Calculated properties

* cubic Ga<sub>4</sub>As<sub>3</sub>N in P-43m: DFT-PBEsol isotropic aggregate V<sub>P</sub> 5.068 km s⁻¹, v<sub>t</sub> (polycrystal) 2.810 km s⁻¹, Debye temperature Θ<sub>D</sub> from the average sound velocity 347.1 K
* rock-salt YN in Fm-3m: DFT-PBEsol isotropic aggregate V<sub>P</sub> 7.569 km s⁻¹, v<sub>t</sub> (polycrystal) 4.636 km s⁻¹, Debye temperature Θ<sub>D</sub> from the average sound velocity 627.8 K
* L12 Ag3Mg in Pm-3m: PET-OMAD-S (machine-learned potential) isotropic aggregate V<sub>P</sub> 4.024 km s⁻¹, v<sub>t</sub> (polycrystal) 2.071 km s⁻¹, Debye temperature Θ<sub>D</sub> from the average sound velocity 268.9 K
* cubic RuPtAgAl in F-43m: PET-OMAD-S (machine-learned potential) isotropic aggregate V<sub>P</sub> 4.695 km s⁻¹, v<sub>t</sub> (polycrystal) 2.091 km s⁻¹, Debye temperature Θ<sub>D</sub> from the average sound velocity 287.7 K
* B1 CdO: PET-OMAD-S (machine-learned potential) isotropic aggregate V<sub>P</sub> 4.975 km s⁻¹, v<sub>t</sub> (polycrystal) 2.439 km s⁻¹, Debye temperature Θ<sub>D</sub> from the average sound velocity 347.3 K; vs expt.: Debye temperature 415 K (cubic)
* tiemannite (HgSe): DFT-PBEsol isotropic aggregate V<sub>P</sub> 2.974 km s⁻¹, v<sub>t</sub> (polycrystal) 1.345 km s⁻¹, Debye temperature Θ<sub>D</sub> from the average sound velocity 146.9 K; vs expt.: Debye temperature 151 K
* rock salt LaP in Fm-3m: PET-OMAD-S (machine-learned potential) isotropic aggregate V<sub>P</sub> 4.247 km s⁻¹, v<sub>t</sub> (polycrystal) 1.961 km s⁻¹, Debye temperature Θ<sub>D</sub> from the average sound velocity 219.4 K
* rock-salt CdTe in Fm-3m: DFT (LDA) isotropic aggregate V<sub>P</sub> 3.558 km s⁻¹, v<sub>t</sub> (polycrystal) 1.835 km s⁻¹, Debye temperature Θ<sub>D</sub> from the average sound velocity 204.8 K; vs expt.: CdTe (F-43m): longitudinal speed of sound 3.08 km/s; CdTe (zinc blende, F-43m): Debye temperature 163 K (from elastic constants); CdTe (zincblende, F-43m): transverse speed of sound 1.7 km/s (300 K)